First-principles data

With GGA-PBEsol, we obtain for the trigonal VMoN2 (10-10) surface (P-3m1, #164) (9.6 Å thick) a DOS within ~0.2 eV of E_F of 0.500 states/eV per atom. With optB88-vdW, we obtain for monoclinic WReSe4 (Cm, #8) a DOS within ~0.2 eV of E_F of 0.385 states/eV per atom. Calculations on a two-dimensional structure of Td-WTe2 (1L) with r²SCAN (remark: doubtful: the k-mesh, or the interpolation on it, may be too coarse) yield a DOS within ~0.2 eV of E_F of 0.148 states/eV per atom. Calculations on a two-dimensional structure of monoclinic NbW2S5Se (Cm, #8) (2-layer-thick film) with rev-vdW-DF2 yield a DOS within ~0.2 eV of E_F of 0.378 states/eV per atom. With GGA-PBEsol, we obtain for the monoclinic ordered Na0.5Li0.5O2 (110) surface (P2/m, #10) (5.1 Å thick) a DOS within ~0.2 eV of E_F of 1.002 states/eV per atom. Calculations on tetragonal RuRhAl2 (P4/mmm, #123) with GGA-PBEsol yield a DOS within ~0.2 eV of E_F of 0.409 states/eV per atom and a mean Fermi speed of 5.493 10⁵ m/s. Calculations on the rocksalt NbC (001) surface (6.7 Å thick) with r²SCAN yield a DOS within ~0.2 eV of E_F of 0.369 states/eV per atom. With GGA-PBE, we obtain for the tetragonal YPt2Si2 (100) surface (P4/nmm, #129) (8.4 Å thick) (remark: doubtful) a DOS within ~0.2 eV of E_F of 0.343 states/eV per atom.